{"compound": "O1-cobalt dioxide", "method": "r2SCAN+rVV10", "crystallographic density D_x [g/cm3]": 5.22, "E_hull (compound itself excluded from the hull) [meV atom⁻¹]": 120, "cohesive energy of the solid [eV per atom]": 4.61}
{"compound": "tetragonal CeFe4B4 (cerium iron boride)", "space_group": "P4_2/n", "method": "PBE", "heat of formation [eV per atom]": -0.50}